Calculated properties

According to r2SCAN+rVV10, the band of the antisymmetric Si-Cl stretch of Cl bonded to Si (one mode per cell) at the reacting site after the step SiCl2(g) → SiCl2* (at the two atoms of one dimer (bare Ge and bare Ge)) on otherwise H-passivated Si(001)-(2×1) surface (A_cell = 2.4 nm²) (remark: not checked against measurements; this method's intensities are noisy on Si and Ge, and weak ones by twofold or more; the product may have lower forms) has an integrated IR absorption intensity per cell, polarised along the surface normal of 0.0 km/mol.
At the DFT (PBEsol) level, the band of the bend of OH bonded to two Hf (the highest in wavenumber of 5 such; one mode per cell) on amorphous HfO2 with 6.7 OH/nm² (A_cell = 1.2 nm²) (remark: not checked against measurements; one small patch, and a learned potential made the glass; rough, from few k-points) shows an IIR per cell (in-plane, x + y) of 190 km/mol.
At the r2SCAN+rVV10 level, the band of the scissor of NH2 bonded to Si (3 modes per cell) at the reacting site after the step N-H* + SiMe3(NMe2) → N-SiMe2(NMe2)* + CH4 on (0001)-oriented β-Si3N4 with 6.0 NH2 and 6.0 NH surface species per nm² (A_cell = 1.5 nm²) (remark: not checked against measurements; the product may have lower forms) shows an integrated IR absorption intensity per cell, polarised along the surface normal of 61 km/mol.
At the DFT (PBEsol) level, the band of the O-H stretch of OH bonded to Si (3 modes per cell) at the reacting site before the step O-H* + MoOCl4 → O-MoOCl3* + HCl on hydroxylated (101) face of α-cristobalite SiO2 with 4.9 OH nm⁻² present as single silanols (A_cell = 1.6 nm²) (remark: not checked against measurements; rough, from few k-points) shows an IIR per cell (in-plane, x + y) of 1200 km/mol.